Pd3Zn in No. 47, on the lattice of Rh3Zn / r²SCAN / ⟨dNN⟩: 2.628 Å / ⟨dNN⟩ (Pd site, 12-fold coordination): 2.687 Å
BaClBr in No. 166 / r²SCAN / volume per atom: 36 A^3/atom
MgScCu4 in No. 216 / r²SCAN / EPC constant λ: 0.273 / mean free path of electrons at 300 K: 9.920 nm
InAl3P4 in Amm2 / r²SCAN / a-axis length: 3.943 Å / lattice constant b: 7.890 Å / c: 11.15 Å / density: 3.060 g/cc / ⟨dNN⟩: 2.386 Å / shortest In–X distance (X in the first shell): 2.497 Å
MoAlB4 in No. 71 / PBEsol / wavenumber of the lowest-lying optical phonon at the Brillouin zone centre (negative if imaginary): 197.4 cm⁻¹ / EPC constant λ: 0.828 / mean free path of electrons at 300 K: 3.893 nm
CuInSn in Ima2 / PBEsol / DOS near EF (about ±0.2 eV): 0.372 states/eV per atom
CaMg3O4 in Cmmm / r²SCAN / Hill shear modulus: 109.3 GPa / aggregate Young's modulus Y (VRH): 264.2 GPa / Hill-averaged Poisson ratio: 0.208 / isotropic aggregate VP: 9.184 km/s / polycrystalline shear wave velocity: 5.575 km/s
Ni2AuZn in No. 65 / PET-OMat-S (machine-learned potential) (remark: without LO-TO splitting) / highest Γ-point phonon frequency: 248 cm⁻¹
MgScAg2 in No. 225, on the lattice of MgScCu2 / r²SCAN-L / DOS near EF (about ±0.2 eV): 0.563 states/eV per atom / mean magnitude of the group velocity on the Fermi surface: 5.644 10⁵ m/s
NaLuRuH6 in No. 216 / HSE06 / calculated Eg (direct): 4.094 eV
PbCd4Se5 in No. 44 / HSE06 / calculated Eg (direct): 2.160 eV
TaCo2Ni in P4/mmm, on the lattice of TaRh2Ni / r²SCAN / wavenumber of the lowest-lying optical phonon at the Brillouin zone centre (negative if imaginary): 117.8 cm⁻¹